Computed values

Within DFT (r2SCAN), an In atom (bonded to 6 O; 3.94 Å from the defect) at interstitial H (charge -1; as H on metal; nearest metals Zn at 1.8 Å, Ga at 1.8 Å, Zn at 2.2 Å, Zn at 2.5 Å and Zn at 2.7 Å) in amorphous In-Ga-Zn oxide (In:Ga:Zn = 1:1:4) (remark: not checked against measurements; a learned potential made the glass; usually not the lowest form at this charge; without the cell's charged background, about 0.2 eV higher per unit of positive charge; with the core hole its sign may differ) is found to have an initial-state In 1s core-level binding energy shift relative to the In average in the defect-free film of 0.22 eV and an initial-state In 1s core-level binding energy shift relative to the same atom in the defect-free structure of -0.01 eV.
An In atom (bonded to 5 O; to 6 O without the defect; 1.99 Å from the defect) at an O vacancy (charge 0; the missing O was bonded to 3 In and 1 Ga; nearest metals Ga at 1.8 Å, In at 2.0 Å, In at 2.0 Å, In at 2.8 Å and In at 3.6 Å) in amorphous indium gallium oxide with an atomic In:Ga ratio of 1:2 was studied in DFT (r2SCAN) (remark: not checked against measurements; a learned potential made the glass; with the core hole its sign may differ), where its initial-state In 1s core-level binding energy shift relative to the In average in the defect-free film equals 0.28 eV and its initial-state In 1s core-level binding energy shift relative to the same atom in the defect-free structure equals 0.28 eV.